vanadium oxytrifluoride [P2$_1$/c], sheet, layer number N = 1
functional: r2SCAN
electron affinity: 6.37 eV

Ca3Ga2O6 [I4/mmm], (101) surface, 7.4 Å film
functional: HSE06
electron affinity: 2.80 eV

TiWO$_5$(010) slab [Cm], 7.6 Å thick
functional: PBEsol
electron affinity: 4.91 eV

Ga$_3$AlN$_4$(010) slab [Cm], 6.3 Å thick
functional: PBEsol
electron affinity: 3.88 eV

GeSb$_2$Se$_4$ [R3m], sheet, layer number N = 1
functional: LDA
remark: doubtful
electron affinity: 5.67 eV

Bi$_3$GaO$_6$(001) slab [P2$_1$/c], 12.2 Å thick
functional: HSE06
remark: doubtful: the cells may differ in a second way, such as a distortion that only some of them made, so their differences needn't come from the stated change
electron affinity: 2.23 eV

BiIn3Se6 [P21/m], (010) surface, 8.3 Å film
functional: r²SCAN+rVV10
electron affinity: 4.21 eV

CsNaPH(11$\bar{2}$0) slab [P3m1], 10.2 Å thick
functional: optB86b-vdW
electron affinity: 2.25 eV

Cs$_2$In$_2$As$_2$O(110) slab [C2/m], 12.1 Å thick
functional: SCAN
electron affinity: 2.21 eV

SnSi$_3$(100) slab [Pmmn], 8.1-Å-thick slab passivated with hydrogen
functional: HISS+SOC
electron affinity: 3.16 eV

In$_3$GaP$_3$Sb(010) slab [Amm2], 16.7 Å thick
functional: HISS
electron affinity: 4.02 eV

cadmium polonide(110) slab [F$\bar{4}$3m], 14.2 Å thick
functional: LDA
electron affinity: 4.63 eV